First-principles data

## SrCuAs(11-20) (P6_3/mmc)/BN(0001) (P6_3/mmc) heterojunction, lattice match 2
r²SCAN+rVV10 with HSE06 band edges results
VBO (SrCuAs − BN): 3.82 eV
CBO (SrCuAs − BN): -1.17 eV

## Be2CaAs2 (P-3m1)
r2SCAN results
cell volume per atom: 17.6 Å3/atom

## Fm-3m TiC(100) on Fm-3m K2SnCl6(100)
r²SCAN+rVV10 results
minimum distance across the interface d_min: 2.76 Å
interface dipole: 0.666 eV

## monolayer MgBr2 stacked on monolayer BiITe
r²SCAN+rVV10 results
binding energy E_b: 9.47 meV Å⁻²
interfacial distance: 3.69 Å
interface dipole: -0.0819 eV

## monolayer MoSeS stacked on monolayer PtSeTe
r²SCAN+rVV10 with HSE06 band edges results
CBO (MoSeS − PtSeTe): -0.507 eV

## I4/mcm Mo5Si3(110) on Pm-3m LaMg(110)
r²SCAN+rVV10 results
work of separation W_sep: 2.79 J m-2
minimum distance across the interface d_min: 2.69 Å
Φ(Mo5Si3) − Φ(LaMg): 1.22 eV

## TiN(100) (Fm-3m)/OsP2(101) (Pnnm) stack
r²SCAN+rVV10 results
minimum distance across the interface d_min: 2.51 Å
interface dipole: -2.37 eV

## LiPb(10-11) (R-3m) on top of InGa3N4(010) (Cm) [wurtzite (11-20)]
r²SCAN+rVV10 with HSE06 band edges results
remark: this method failed a lab check: a barrier's change between two metals on one substrate
barrier height Φ_Bn: 0.285 eV
barrier height Φ_Bp: 1.90 eV

## Co2Si/Si(111) interface
r2SCAN results
interfacial energy: 0.0620 J m-2

## P21/m V2O5(001) on I4/mmm Rb2HgO2(101)
r²SCAN+rVV10 results
work of separation W_sep: 0.528 J m-2
minimum distance across the interface d_min: 2.72 Å
interface dipole: 4.06 eV

## CdSe(100) (F-43m)/RuSe2(100) (Pa-3) stack
r²SCAN+rVV10 results
work of separation W_sep: 0.916 J m-2
minimum distance across the interface d_min: 2.66 Å
interface dipole: -0.875 eV

## Zn0.5625Cd0.4375Se/Zn0.8125Mg0.1875Se on InP(001)
HSE06 + spin-orbit coupling results
CBO (Zn0.8125Mg0.1875Se − Zn0.5625Cd0.4375Se): 0.430 eV
VBO (Zn0.5625Cd0.4375Se − Zn0.8125Mg0.1875Se): 0.0594 eV
theoretical energy gap of Zn0.5625Cd0.4375Se: 1.78 eV
theoretical energy gap of Zn0.8125Mg0.1875Se: 2.27 eV

## Ag2SeO4(011) (Fddd)/AgInSe2(110) (I-42d) heterojunction
r²SCAN+rVV10 with HSE06 band edges results
VBO (Ag2SeO4 − AgInSe2): -0.823 eV
CBO (Ag2SeO4 − AgInSe2): 0.329 eV

## Rb2PtS2(001) (Immm)/YCrO3(001) (Pnma) heterojunction
r²SCAN+rVV10 with HSE06 band edges results
VBO (Rb2PtS2 − YCrO3): 2.32 eV
CBO (Rb2PtS2 − YCrO3): 0.293 eV

## InSe on BiOBr
r²SCAN+rVV10 results
binding energy E_b: 11.0 meV Å⁻²
interfacial distance: 3.48 Å
interface dipole: 0.0449 eV

## HoAs(100) (Fm-3m)/Ba2ZnAs2(110) (Ibam) stack
r²SCAN+rVV10 results
remark: this method failed a lab check: work of separation
work of separation W_sep: 0.457 J m-2

## SrPd2(110) (Fd-3m)/BaPd(010) (Cmcm) stack
r²SCAN+rVV10 results
work of separation W_sep: 1.67 J m-2
minimum distance across the interface d_min: 2.71 Å
Φ(SrPd2) − Φ(BaPd): 1.72 eV

## CdS(110) (F-43m)/BaTe(100) (Fm-3m) stack
r²SCAN+rVV10 results
work of separation W_sep: 0.425 J m-2
minimum distance across the interface d_min: 2.91 Å
interface dipole: 1.25 eV

## monolayer SnO on ZrN(100)
r²SCAN+rVV10 with HSE06 band edges results
remark: this method failed a lab check: a barrier's change between two contacts, against spectra
barrier height Φ_Bn: 1.05 eV
barrier height Φ_Bp: 2.94 eV

## Bi(01-12) (R-3m)/NaI(110) (Fm-3m) stack
r²SCAN+rVV10 results
remark: this method failed a lab check: work of separation
work of separation W_sep: 0.277 J m-2

## In0.5Ga0.5P/In0.5625Al0.4375As0.125P0.875 on GaAs(001)
HSE06 + spin-orbit coupling results
CBO (In0.5625Al0.4375As0.125P0.875 − In0.5Ga0.5P): 0.0939 eV
VBO (In0.5Ga0.5P − In0.5625Al0.4375As0.125P0.875): 0.0899 eV
theoretical energy gap of In0.5Ga0.5P: 1.94 eV
theoretical energy gap of In0.5625Al0.4375As0.125P0.875: 2.12 eV

## Pd(001)/GeO2(110) (rutile structure)
r²SCAN+rVV10 with HSE06 band edges results
barrier height Φ_Bn: 0.908 eV

## CsO(010) (Immm)/Si(111) (Fd-3m) stack, lattice match 4
r²SCAN+rVV10 results
minimum distance across the interface d_min: 1.61 Å

## Ca2(O2)F2 (C2/m)
r²SCAN+rVV10 results
E_f: -3.25 eV atom⁻¹